{"compound": "TiO2", "space_group": "Pnma", "system": "(010) surface, 7.5 Å film", "method": "HSE06", "calculated energy gap [eV]": 4.77, "observed": "bulk TiO2 (phase not stated): band gap 3.1 eV (298 K)"}
{"compound": "In2GaSb3", "space_group": "P3m1", "system": "(11-20) facet, t_film = 9.0 Å", "method": "PBEsol", "calculated energy gap [eV]": 0.66}
{"compound": "Ge4BiSb3Te10", "space_group": "Pm", "method": "r²SCAN", "remark": "doubtful: the k-mesh, or the interpolation on it, may be too coarse", "mass density [g cm⁻³]": 6.076, "mean NN distance [Å]": 2.832, "unit cell dimension a [Å]": 9.703, "b-axis lattice constant [Å]": 5.997, "cell length c [Å]": 10.06, "cell angle beta (conventional cell) [deg]": 92.42}
{"compound": "D022 TaAl3", "space_group": "I4/mmm", "method": "PBEsol", "unit cell dimension a [Å]": 3.829, "cell length c [Å]": 8.502, "mass density [g cm⁻³]": 6.978, "mean NN distance [Å]": 2.707, "shortest interatomic distance [Å]": 2.707, "observed": "a = 3.839, c = 8.535 Å (D022), density 7.02 g/cm³ (298 K)"}